DFT results

* scandium monosilicide [Cmcm, No. 63], Si-rich by 0.2 at.%: PBEsol + dilute-defect thermodynamics (remark: the same calculation in r2SCAN missed its lab check on diffusion in compounds) effective diffusion activation energy along [100] at 300 °C, Sc vacancy mechanism, sum of formation and migration energies 3.20 eV, Ea = E_f + Em for diffusion along [100] mediated by Sc antisite-vacancy pairs at 300 °C, effective value 12.47 eV, total effective diffusion barrier (formation + migration) for Sc_i along [100] at 300 °C 7.58 eV, total effective diffusion barrier (formation + migration) for Si_i along [100] at 300 °C 3.27 eV